Computed values

According to PBEsol on r2SCAN geometries, dissolved Fe in TiSi (space group Pnma) (element-rich limits at μ_i = μ_i(pure element) or where a vacancy formation energy reaches zero, other compounds neglected) (remark: not checked against measurements) has an equilibrium interstitial diffusion activation energy Q in the Ti-rich limit, measured from its lowest-energy site of 3.54 eV and an equilibrium interstitial diffusion activation energy Q in the Si-rich limit, measured from its lowest-energy site of 3.00 eV.
According to DFT-HSE06, O_i near the SiO2/Si0.5Ge0.5(001) interface, Si0.5Ge0.5 coherently strained to Si (1.9 Å into the amorphous SiO2 from interface 1, bonded to 2 Si at charge 0, Fermi level at the VBM of Si0.5Ge0.5, against O2 molecules) (remark: one site in one model; not checked against measurements) has an E_form(q = 0) of -4.40 eV.
According to DFT-HSE06, the (Al_Hf + Nb_Hf) complex in monoclinic HfO2 (minimum-energy configuration at every charge state) (remark: its two charges lie on unlike sites or axes; not checked against measurements) has an acceptor ionization energy (0/−) of 4.10 eV, a pressure coefficient of ε(0/-1) − E_V of 15 meV/GPa and a pressure coefficient of the energy separation from the (0/-1) level up to the CBM of -14 meV/GPa.
According to PBE0-D3(BJ) on r2SCAN+rVV10 geometries, one Ne atom in glassy ZnSnO3 (at one cell's bottleneck, in a ring of 4 Sn, 1 Zn and 5 O atoms, centred 1.63 Å from the nearest atom of the undisturbed glass, closest contact Ne to O 2.20 Å) (remark: not checked against measurements; a learned potential made the glass; the energy may include a settling of the glass) has an E_TS − E_gas for permeation (TS: highest point of the easiest path through the glass, gas: free-gas reference state) of 2.42 eV.
At the r2SCAN ΔSCF on r2SCAN+rVV10 geometries level, a Ru atom (bonded to 10 C, and to Al of the surface) of intact adsorbed RuCp2 on bare amorphous Al2O3 substrate (at a coverage of 0.90/nm²) (remark: its lab check passed, but had no case like this; one small patch, and a learned potential made the glass; its calibration, in a metal, may not carry over; a bond of the surface opens; less sure for a transition metal in a compound) shows a BE(Ru 3d5/2) relative to E_vac of the surface prior to adsorption (single-line experimental calibration) of 288.00 eV.
According to r2SCAN+rVV10, a gain peak (mostly the O-H stretch of weakly hydrogen-bonded OH bonded to Si) in the infrared difference spectrum (after less before, reacting groups only, field normal to the surface, 20 cm-1 line width) of the step O-Ru(C5H5)(CO)2* + H2O → O-Ru(OH)(CO)2* + CpH (earlier: RuCpEt(CO)2 binds at O-H and loses Et as C2H6) on α-cristobalite SiO2(101) with 4.9 single silanols per nm² (1.6 nm² cell) (remark: not checked against measurements; the product may have lower forms) has an increase in infrared intensity per cell (equivalent single line of the same height) of 10 km/mol.
According to harmonic transition-state theory on optB88-vdW//rev-vdW-DF2, the reaction Hf(N(CH3)2)2CpN* → Hf(N(CH3)2)2(Cp)* + N* on Hf/N-terminated HfN(100) (remark: the same calculation in rev-vdW-DF2 missed its lab check on barriers; only an estimate, as no saddle converged) has a log10 k_fwd (s⁻¹) at 200 °C of -11.2, a log10 k_fwd (s⁻¹) at 300 °C of -7.0 and a log10 k_fwd (s⁻¹) at 400 °C of -4.1.
At the transition-state theory with Eckart tunneling on ωB97M-V//ωB97X-D3(BJ) level, the gas-phase reaction Hf(MeCp)2(CH3)2 + cyclo[CH2SiH2CH2SiH2] → Hf(CH2SiH2CH2SiH2(cyclo[CHCHCHCHC(CH3)]))(MeCp)(CH3)2 (second reactant: a molecular model of a carbosilane ring of two Si; surface modeled: a low-k organosilicate) (remark: not checked against measurements; another of the model's groups binds in the highest saddle, which may lie too low; part of the path wasn't followed, so the barrier may be higher) shows a log10 k at 100 °C (high-pressure limit, k in cm³ molecule⁻¹ s⁻¹) of -46.7, a log10 k at 200 °C (high-pressure limit, k in cm³ molecule⁻¹ s⁻¹) of -40.3, a log10 k at 300 °C (high-pressure limit, k in cm³ molecule⁻¹ s⁻¹) of -36.0 and a log10 k at 400 °C (high-pressure limit, k in cm³ molecule⁻¹ s⁻¹) of -33.0.
At the DFT-r2SCAN level, a free-standing 1.73 nm thick (111) film of AuAl2 (space group Fm-3m) (15-atomic-layer slab, both surfaces Al-terminated, unrelaxed spacing of 0.87 Å to the subsurface Au layer, T = 300 K, transport along [10-1]) (remark: not checked against measurements) shows a G_ball/W (ΔE_F = -0.2 eV) of 13.6 G₀/nm, a G_ball/W (ΔE_F = -0.1 eV) of 14.1 G₀/nm, a G_ball/W (ΔE_F = +0.1 eV) of 13.6 G₀/nm and a G_ball/W (ΔE_F = +0.2 eV) of 12.6 G₀/nm.
According to DFT-PBEsol, rutile TiO2 with 1 Ga for Ti and 1 Sb for Ti in 16 formula units (lowest arrangement found, stress-free, space group Fmm2, the ideal rutile cell's axes a ≤ b, single domain at 0 K and fixed strain) (remark: the same calculation in r2SCAN+rVV10 missed its lab check; the cell is polar, so this may be a frozen ferroelectric's response; its symmetry isn't settled; undoped rutile TiO2 comes out much too soft) has an effective k value along b over ±1 MV/cm of 208, a field-induced polarization along b at 1 MV/cm of 18.31 μC/cm² and an ESD at 1 MV/cm along b of 5.84 J/cm³.
At the ωB97M-V//r2SCAN+rVV10 level, the reaction LaH* + 2 Cl* → La vacancy + LaHCl2(g) at a top La atom (originally bonded to 8 Cl) on LaCl3 (10-10) surface (1.96 nm² slab cell) (remark: not checked against measurements) shows an etch product desorption energy of 5.51 eV.
At the DFT-HSE06 level, interstitial O near the interface of orthorhombic HfO2(100) on amorphous SiO2 (5.6 Å into the orthorhombic HfO2 from interface 2, bonded to 3 Hf + 1 O at charge 0, bonded to 3 Hf at charge -2) (remark: one site in one model; a metastable level; this method missed its lab check) shows a trap energy above the o-HfO2 valence band maximum, 0/-1 transition of 2.90 eV, an E_C − ε(0/-1) for orthorhombic HfO2 of 3.13 eV, a (0/-1) charge transition level above the VBM of amorphous SiO2 of 3.30 eV, an E_C − E_t (0/-1, a-SiO2) of 4.17 eV, a trap energy above the o-HfO2 valence band maximum, -1/-2 transition of 1.83 eV and an E_C − ε(-1/-2) for orthorhombic HfO2 of 4.20 eV.